r²SCAN predicts that tetragonal KVBr4Cl2 in I-4m2 (remark: doubtful: the cell and its end members may not have kept one structure) has an excess enthalpy over a mechanical mixture of F-43m KVCl6 and F-43m KVBr6 of -5.616 meV/atom.